{"formula": "TaSi2", "sg": "P6_222", "case": "magnesium impurity atoms dissolved, rich conditions defined by equilibrium with the elemental solids or by vacancy formation energies falling to zero, other intermetallic or compound phases disregarded", "xc": "RPBE on r²SCAN geometries", "remark": "the same calculation in r2SCAN missed its lab check", "activation energy for Si-vacancy-mediated diffusion at equilibrium under Ta-rich conditions, referenced to the most stable site [eV]": 1.98, "Q (V_Si mechanism, equilibrium, Si-rich, from the most stable site) [eV]": 2.67}
{"formula": "NiSi", "sg": "Pnma", "case": "dissolved Sn, rich limits set by the pure elements or spontaneous vacancies, ignoring other compounds", "xc": "optB86b-vdW on r²SCAN geometries", "remark": "the same calculation in r2SCAN missed its lab check; this route is in doubt", "activation energy for Si-vacancy-mediated diffusion at equilibrium under Ni-rich conditions, referenced to the most stable site [eV]": 1.93, "Q (V_Si mechanism, equilibrium, Si-rich, from the most stable site) [eV]": 2.91}
{"formula": "TiSi2", "sg": "Fddd", "case": "magnesium impurity atoms dissolved, rich conditions defined by equilibrium with the elemental solids or by vacancy formation energies falling to zero, other intermetallic or compound phases disregarded", "xc": "PBEsol on r²SCAN geometries", "remark": "the same calculation in r2SCAN missed its lab check", "activation energy for Si-vacancy-mediated diffusion at equilibrium under Ti-rich conditions, referenced to the most stable site [eV]": 2.57, "Q (V_Si mechanism, equilibrium, Si-rich, from the most stable site) [eV]": 4.42}
{"formula": "WSi2", "sg": "I4/mmm", "case": "indium impurity atoms dissolved, rich conditions defined by equilibrium with the elemental solids or by vacancy formation energies falling to zero, other intermetallic or compound phases disregarded", "xc": "RPBE on r²SCAN geometries", "remark": "the same calculation in r2SCAN missed its lab check; may not be converged with the cell's size; this route is in doubt", "activation energy for Si-vacancy-mediated diffusion at equilibrium under W-rich conditions, referenced to the most stable site [eV]": 1.95, "Q (V_Si mechanism, equilibrium, Si-rich, from the most stable site) [eV]": 2.41}
{"formula": "MoSi2", "sg": "I4/mmm", "case": "sodium impurity atoms dissolved, rich conditions defined by equilibrium with the elemental solids or by vacancy formation energies falling to zero, other intermetallic or compound phases disregarded", "xc": "r²SCAN", "remark": "this method missed its lab check; may not be converged with the cell's size; this route is in doubt", "activation energy for Si-vacancy-mediated diffusion at equilibrium under Mo-rich conditions, referenced to the most stable site [eV]": 2.77, "Q (V_Si mechanism, equilibrium, Si-rich, from the most stable site) [eV]": 3.47}
{"formula": "CoSi2", "sg": "Fm-3m", "case": "platinum impurity atoms dissolved, rich conditions defined by equilibrium with the elemental solids or by vacancy formation energies falling to zero, other intermetallic or compound phases disregarded", "xc": "r²SCAN", "remark": "this method missed its lab check; this route is in doubt", "activation energy for Si-vacancy-mediated diffusion at equilibrium under Co-rich conditions, referenced to the most stable site [eV]": 3.82, "Q (V_Si mechanism, equilibrium, Si-rich, from the most stable site) [eV]": 5.89}